DFT results

## CuGeInSe4 (001) surface (space group I-4), top layer Ge, then 2 Se, from the bulk band edges
HSE06 results
electron affinity: 3.97 eV

## BaNi2(AsO4)2 (space group R-3), (01-15) surface, ending in O over O, from the bulk band edges
HSE06 results
electron affinity: 3.52 eV